Calculated properties

Within rev-vdW-DF2, free-standing monolayer antimonene (buckled honeycomb) (remark: such values missed their lab check) is found to have an E_VBM − E_vac of -4.96 eV.
Within r2SCAN+rVV10, GaAs(110), with one OH on each top Ga and one H on each top As (remark: the surface is metastable, as it has a lower form; a thin slab's edges, which may be those of its other face) is found to have an E_VBM vs. vacuum level of -5.19 eV and a conduction band minimum relative to the vacuum level of -3.52 eV.
Within HSE06//r2SCAN+rVV10, β-Si3N4(0001) with 6.0 F and 6.0 NH per nm² (remark: a thin slab's edges, which may be those of its other face) is found to have an E_VBM vs. vacuum level of -6.92 eV.
bare monoclinic ZrO2(001) was studied in HSE06//r2SCAN+rVV10 (remark: the surface is metastable, as it has a lower form; a thin slab's edges, which may be those of its other face), where its E_VBM vs. vacuum level equals -8.05 eV and its conduction band minimum relative to the vacuum level equals -2.99 eV.
Within r2SCAN+rVV10, Si0.5Ge0.5(100), with OH on each dimer's Si and H on its Ge, on alternate sides of the row (remark: one random arrangement of the alloy; a thin slab's edges, which may be those of its other face) is found to have an E_VBM vs. vacuum level of -4.69 eV and a conduction band minimum relative to the vacuum level of -3.37 eV.
Within r2SCAN+rVV10, 4H-SiC(0001), with one OH on each top Si atom (remark: an idealized termination; a thin slab's edges, which may be those of its other face) is found to have an E_VBM vs. vacuum level of -5.78 eV and a conduction band minimum relative to the vacuum level of -3.00 eV.
Within HSE06, free-standing monolayer 2H-MoTe2 (remark: such values missed their lab check) is found to have an E_VBM − E_vac of -5.22 eV.